Computed values

## Sb2S2Te (R3m, No. 160)
SevenNet-0+D3(BJ) (machine-learned potential) results
remark: without LO-TO splitting
highest Γ-point phonon frequency: 247 cm^-1

## Co-Ag-Sn compound Co2AgSn4 (R-3m, No. 166)
PET-OMat-S (machine-learned potential) results
remark: without LO-TO splitting
highest Γ-point phonon frequency: 196 cm^-1

## Mg2HgZnS4 (I-42m)
PET-OMat-S+D3(BJ) (machine-learned potential) results
remark: without LO-TO splitting
highest Γ-point phonon frequency: 357 cm^-1

## Sr2Ag2PBi (P3m1, No. 156)
PET-OMAD-S (machine-learned potential) results
remark: without LO-TO splitting
highest Γ-point phonon frequency: 179 cm^-1

## ZnLaAsN (R3m, No. 160)
PET-OMat-S (machine-learned potential) results
remark: without LO-TO splitting
highest Γ-point phonon frequency: 514 cm^-1

## Zr2Mo3Si4 (P21/c)
DFT (PBEsol) results
remark: without LO-TO splitting
highest Γ-point phonon frequency: 439 cm^-1

## Mn-Pd-Al compound MnPdAl2 (P4/mmm, No. 123)
DFT (PBEsol) results
remark: without LO-TO splitting
highest Γ-point phonon frequency: 327 cm^-1

## magnesium lanthanum nickel arsenide (MgLaNi2As2) (P-3m1, No. 164)
DFT (PBEsol) results
remark: without LO-TO splitting
highest Γ-point phonon frequency: 287 cm^-1

## Sc-Zn-Ga compound ScZn2Ga2 (I4/mmm, No. 139)
DFT (PBEsol) results
remark: without LO-TO splitting
highest Γ-point phonon frequency: 295 cm^-1

## Hf4ZrC2N3 (C2/m)
DFT (PBEsol) results
remark: without LO-TO splitting
highest Γ-point phonon frequency: 644 cm^-1

## AgBSe2 (P-1, No. 2)
rVV10 results
remark: without LO-TO splitting
highest Γ-point phonon frequency: 807 cm^-1

## Y4SiGeS2 (I-4m2, No. 119)
DFT (PBEsol) results
remark: without LO-TO splitting
highest Γ-point phonon frequency: 299 cm^-1